DFT results

At the optB88-vdW//r2SCAN+rVV10 level, the reaction OH* + EtOH → OEt* + H2O (EtOH = ethanol) on a-Ta2O5 slab with 4.7 surface OH per nm² (in-plane cell area 1.27 nm²) (remark: not checked against measurements; one patch of a glass that a learned potential made; the slab has a lower form) shows an energy change of reaction from isolated reactants to adsorbed products of -0.99 eV, an energy of the separated products relative to the separated reactants of -0.37 eV and a ΔE_des (gaseous product) of 0.61 eV. At the RPBE//rev-vdW-DF2 level, SiH3SiH2SiH2 dissociation into SiH3SiH2 and SiH2 on the Si-terminated (011) surface of PtSi (lattice axes b < a < c) (remark: not checked against measurements) shows a ΔEr (each adsorbed species calculated separately) of -0.28 eV. According to RPBE//rev-vdW-DF2, the reaction CH3CH(CH3)OH* → CH3CH(CH2)OH* + H* on Mo(110) (remark: not checked against measurements) has a ΔEr (each adsorbed species calculated separately) of -0.16 eV. At the ωB97M-V//r2SCAN+rVV10 level, the ligand transfer F* + Hacac → acac* + HF, which hands acac to a top Hf atom (originally bonded to 5 F and 1 O) on amorphous HfO2 with 6.7 F per nm² (1.19 nm² cell) (remark: not checked against measurements; one patch of a glass that a learned potential made; the product has a lower form; the surface is metastable, as it has a lower form) shows a net reaction energy including product desorption, relative to the separated reactants of 0.40 eV and an energy to desorb the gaseous product of 1.08 eV. At the r2SCAN+rVV10//rev-vdW-DF2 level, cyclo[BBB]* ring opening to BBB* over Rh(111) (remark: not checked against measurements; the slab's lower magnetic state isn't used) shows a ΔEr (each adsorbed species calculated separately) of -0.99 eV. At the optB88-vdW//r2SCAN+rVV10 level, the reaction HfCl4 → HfCl3* + Cl* at a full inhibitor layer of trichloro(propyl)silane (bound by Si(nPr)Cl3 → SiC3H7Cl* + 2 Cl*; 1.3 per nm²) on bare Ru(0001) surface (in-plane cell area 1.57 nm²) (remark: not checked against measurements; the inhibitors move aside, over an unknown barrier) shows an energy change of reaction from isolated reactants to adsorbed products of -2.41 eV. At the r2SCAN+rVV10//rev-vdW-DF2 level, the surface reaction SiHF2_ads → SiHF_ads + F_ads on single-crystal Ir(111) (remark: not checked against measurements) shows a ΔEr (each adsorbed species calculated separately) of 1.02 eV. According to rev-vdW-DF2//r2SCAN+rVV10, the reaction Bi (adatom) + Ge (top layer) → Bi (top layer) + Ge (adatom) (an adatom's exchange into the top layer) on clean Ge(001)-2×1 (2.56 nm² cell) (remark: not checked against measurements) has a reaction energy, E(products) − E(reactants) of 0.01 eV. According to optB88-vdW//r2SCAN+rVV10, the reaction [C2H3O2]* + Hf(NEtMe)4 → NEtMe* + [C2H3O2]Hf(NEtMe)3 (Hf(NEtMe)4 = tetrakis(ethylmethylamido)hafnium) at a full inhibitor layer of acetic acid (bound by AcOH + NH2* → C2H3O2* + NH3; 4.3 per nm²), less one molecule per cell, on NH2/NH-terminated amorphous Si3N4 (4.3 NH2/nm², 4.3 NH/nm²) (in-plane cell area 1.16 nm²) (remark: not checked against measurements; its edge-sharing tetrahedra may be unusually reactive; one patch of a glass that a learned potential made; the slab has a lower form) has an energy change of reaction from isolated reactants to adsorbed products of -1.93 eV and an energy of the separated products relative to the separated reactants of -0.71 eV. According to r2SCAN+rVV10, the reaction MoO2Br2 → MoO2Br* + Br* at a full inhibitor layer of butanethiol (bound by BuSH → C4H9S* + ½ H2; 5.6 per nm²), less one molecule per cell, on pristine (100) surface of TiN (in-plane cell area 1.78 nm²) (remark: not checked against measurements; other bonds change too; the inhibitors move aside, over an unknown barrier; the reference layer relaxed to a lower form) has an energy change of reaction from isolated reactants to adsorbed products of -2.56 eV. According to optB88-vdW//rev-vdW-DF2, H2* + I* → HI* + H* on an Si-terminated tetragonal-phase MoSi2(112) slab (remark: not checked against measurements) has a ΔEr (each adsorbed species calculated separately) of 0.82 eV. According to optB88-vdW//r2SCAN+rVV10, the reaction MoCl5 → MoCl4* + Cl* at a full inhibitor layer of iodoethane (bound by EtI + H* → C2H5* + HI; 4.5 per nm²), less one molecule per cell, on a-Al2O3 slab with 7.2 surface OH per nm² (in-plane cell area 1.11 nm²) (remark: not checked against measurements; a product has no bond to the surface, and might desorb; a surface atom is drawn up, over an unknown barrier; one patch of a glass that a learned potential made; other bonds change too; the slab has a lower form) has an energy change of reaction from isolated reactants to adsorbed products of -1.87 eV. According to r2SCAN+rVV10, the reaction Si-O + H2O → Si-OH + H-O of one molecule with one Si-O bond in amorphous ZrSiO4 (at one 1.62 Å bond picked for a low product, with the attacked Si bonded to 4 O, and the leaving O to 1 Si and 2 Zr at angles of 90° and 171° to the bond) (remark: this method missed its lab check on reaction energies; a learned potential made the glass; other bonds change too; the search is unsure in glasses with a metal; the attacked bond doesn't fully break) has an overall reaction energy from the free gas molecule and guest-free glass to the product (negative if downhill) of -0.95 eV. At the optB88-vdW//rev-vdW-DF2 level, dissociation of adsorbed Si2Cl6 into 2 adsorbed SiCl3 on the Si-terminated CoSi2(111) surface (remark: not checked against measurements) shows a ΔEr (each adsorbed species calculated separately) of -1.53 eV. According to r2SCAN+rVV10, the reaction AlH3(NMe3) → AlH3* + NMe3 (AlH3(NMe3) = trihydrido(trimethylamine)aluminium) on model SiOCH: methylated a-SiO2, 2.8 Si-CH3 nm⁻², 1.4 OH nm⁻² (in-plane cell area 1.45 nm²) (remark: not checked against measurements; one patch of a glass that a learned potential made; the slab may have a lower form) has an energy change of reaction from isolated reactants to adsorbed products of -0.08 eV, an energy of the separated products relative to the separated reactants of 0.44 eV and a ΔE_des (gaseous product) of 0.53 eV. According to rev-vdW-DF2, the elementary step MoO2(HBr)(NH)* → MoO2(NH)* + HBr* on the Mo/N termination of β-Mo2N(001) (remark: this method puts whole depositions too far uphill) has a ΔEr (each adsorbed species calculated separately) of -0.24 eV.